First-principles data

clean Ru(0001), reaction RuO4 → RuO4* (between the inhibitors) at a full inhibitor layer of 1-hexyne (bound by BuCCH → C6H9* + ½ H2; 6.3 per nm²), less one molecule per cell,, 10 Pa gas pressure, 1.57 nm² cell / transition-state theory on r2SCAN+rVV10 (remark: not checked against measurements; from a constrained structure, not a true saddle; the adsorbed precursor is ionized, so this holds only at about one per cell; the top may be a constrained point on the way into the layer; with estimated vibrations) / log10 of the prefactor of the reaction from the adsorbed state in s⁻¹ at 250 °C: 12.1 / log10(k/s⁻¹) from the adsorbed state at 250 °C: 9.9
SiOCH, modeled as methylated amorphous SiO₂ with 2.8 Si-CH₃ and 1.4 OH per nm², reaction O-H* + Ru(EtCp)(dmpd) → O-Ru(EtCp)* + Hdmpd (Ru(EtCp)(dmpd) = (2,4-dimethylpentadienyl)(ethylcyclopentadienyl)ruthenium) at a full inhibitor layer of bis(dimethylamino)dimethylsilane (bound by SiMe2(NMe2)2 + H* → SiC4H12N* + C2H7N; 0.7 per nm²), 10 Pa gas pressure, 1.45 nm² cell / transition-state theory on r2SCAN+rVV10 (remark: not checked against measurements; a spectator ligand has slipped on or left its metal; from a constrained structure, not a true saddle; one patch of a glass that a learned potential made; the slab may have a lower form; the top may be a constrained point on the way into the layer; with estimated vibrations) / common logarithm of the net per-site reaction rate in s⁻¹ at 350 °C, competition from other reactions ignored: -10.6
native oxide of molybdenum, modeled as amorphous MoO₃ with 4.1 OH per nm², MoO2Cl2 adsorbed on a full inhibitor layer of acetic acid (bound by AcOH + OH* → C2H3O2* + H2O; 4.1 per nm²), 10 Pa gas pressure, 1.46 nm² cell / transition-state theory on optB88-vdW//r2SCAN+rVV10 (remark: not checked against measurements; a structure isn't fully relaxed; one patch of a glass that a learned potential made; the reference layer relaxed to a lower form; with estimated vibrations) / log10 of the equilibrium fractional coverage of the molecular (non-dissociated) precursor state at 400 °C, ignoring its reactions: -8.2
bare W(110), bis(acetylacetonato)dioxomolybdenum adsorbed on a full inhibitor layer of butanethiol (bound by BuSH → C4H9S* + ½ H2; 6.1 per nm²), less one molecule per cell,, 1.48 nm² cell / transition-state theory on rev-vdW-DF2//r2SCAN+rVV10 (remark: not checked against measurements; the reference layer relaxed to a lower form; with estimated vibrations) / Ea(molecular desorption, 250 °C) in the Arrhenius rate law: 0.69 eV / log10 of the first-order rate constant for molecular desorption in s⁻¹ at 150 °C: 10.3 / log10 of the first-order rate constant for molecular desorption in s⁻¹ at 250 °C: 11.9 / log10 of the first-order rate constant for molecular desorption in s⁻¹ at 350 °C: 13.0
clean c-TaN(100), distorted, bis(acetylacetonato)dioxomolybdenum adsorbed, supercell area of 1.54 nm² / r2SCAN+rVV10 (remark: a structure isn't fully relaxed; crowded by its periodic images; the adsorbed molecule has a nearly broken bond; the ideal slab's distortion is peculiar to this cell) / supercell dipole moment change due to adsorption, positive when the positive end points to the vacuum: -0.05 e Å / ΔΦ_ads: -0.11 eV / zero-point energy (ZPE) contribution to the adsorption energy: 0.02 eV / ΔS_ads (harmonic, 250 °C, 1 bar): -302 J/(mol K)
ZnO(0001) (wurtzite, hydroxylated, bridging OH 5.6/nm²), reaction [C4H9S]* + HfCl4 → Cl* + [C4H9S]HfCl3* at a full inhibitor layer of butanethiol (bound by BuSH + OH* → C4H9S* + H2O; 5.5 per nm²), 10 Pa gas pressure, 1.44 nm² cell / transition-state theory on HSE06-D3(BJ)//r2SCAN+rVV10 (remark: not checked against measurements; from a constrained structure, not a true saddle; in the adsorbed product the ligand only bridges to the surface; other bonds change too; the polar slab has an unscreened field; the top may be a constrained point on the way into the layer; the top of the way in, as none of the reaction's own was located; with estimated vibrations) / log10(k_−1/s⁻¹) for the reverse step at 250 °C: -1.6
amorphous Al2O3 with 7.2 OH per nm², MoO2Cl2 adsorbed on a full inhibitor layer of pinacolborane (bound by HBpin + H* → BC6H12O2* + H2; 2.7 per nm²), less one molecule per cell,, 1.11 nm² cell / transition-state theory on ωB97M-V//r2SCAN+rVV10 (remark: not checked against measurements; one patch of a glass that a learned potential made; the slab has a lower form; with estimated vibrations) / Ea(molecular desorption, 400 °C) in the Arrhenius rate law: 1.56 eV / log10 of the first-order rate constant for molecular desorption in s⁻¹ at 250 °C: 3.3 / log10 of the first-order rate constant for molecular desorption in s⁻¹ at 400 °C: 6.7 / log10 of the first-order rate constant for molecular desorption in s⁻¹ at 550 °C: 8.8
OH-functionalized 4H-SiC(0001) with one group on each top-layer Si atom, (cyclopentadienyl)tris(dimethylamido)hafnium adsorbed, supercell area of 0.98 nm² / rev-vdW-DF2//r2SCAN+rVV10 (remark: not checked against measurements; on the hexagonally stacked one of this polytype's two terraces) / non-dissociative adsorption energy (negative if bound): -0.64 eV
amorphous Ta₂O₅ with 4.7 OH/nm², reaction O-[C5H13O2Si]* + MoCl5 → O-MoCl4* + [C5H13O2Si]Cl at a full inhibitor layer of trimethoxy(propyl)silane (bound by Si(nPr)(OMe)3 + H* → SiC5H13O2* + CH4O; 1.6 per nm²), supercell area of 1.27 nm² / HSE06-D3(BJ)//r2SCAN+rVV10 (remark: not checked against measurements; one patch of a glass that a learned potential made; the slab has a lower form) / reaction energy with the products still adsorbed, referenced to the separated reactants: -1.05 eV / overall energy change of reaction from isolated reactants to isolated products: -0.43 eV
hydroxylated monoclinic ZrO2(-111), with 4.5 bridging OH per nm², carrying the product of Mo(PhEt)2 → Mo(PhEt)* + PhEt, H2 adsorbed, 10 Pa gas pressure, 1.33 nm² cell / transition-state theory on rev-vdW-DF2//r2SCAN+rVV10 (remark: not checked against measurements; the precursor's own reaction is doubtful) / log10 of the equilibrium fractional coverage of the molecular (non-dissociated) precursor state at 250 °C, ignoring its reactions: -7.6
OH-terminated disordered RuO₂ layer on Ru(0001) at 3.8 OH/nm², modelling native ruthenium oxide, reaction [C2H3O2]* + Ru(EtCp)2 → EtCp* + [C2H3O2]Ru(EtCp) (Ru(EtCp)2 = bis(ethylcyclopentadienyl)ruthenium) at a full inhibitor layer of acetic acid (bound by AcOH + OH* → C2H3O2* + H2O; 3.8 per nm²), supercell area of 1.57 nm² / r2SCAN+rVV10 (remark: not checked against measurements; one patch of a glass that a learned potential made) / overall energy change of reaction from isolated reactants to isolated products: 2.67 eV
amorphous Si2N2O with 1.7 NH2, 3.4 OH and 3.4 NH per nm², reaction O-H* + RuCp2 → O-Ru(C5H5)* + CpH (RuCp2 = bis(cyclopentadienyl)ruthenium), 1.18 nm² cell, gas at 10 Pa / transition-state theory on r2SCAN+rVV10 (remark: this method missed its lab check on sticking probabilities; its edge-sharing tetrahedra may be unusually reactive; one patch of a glass that a learned potential made; the slab has a lower form) / Arrhenius Ea of the reaction from the adsorbed state at 250 °C: 2.18 eV / log10 of the prefactor of the reaction from the adsorbed state in s⁻¹ at 250 °C: 12.4 / log10(k/s⁻¹) from the adsorbed state at 250 °C: -8.6 / log10(k_−1/s⁻¹) for the reverse step at 250 °C: 5.9 / log10 of forward reaction events per site per second at 250 °C, disregarding the reverse reaction: -14.2